r²SCAN+rVV10 gives Rb3Hg4Bi2 (C2/m) an excess of the states just below the Fermi level over those just above of -10.4 % and a density of states on the side that has fewer of 0.10 per eV per atom.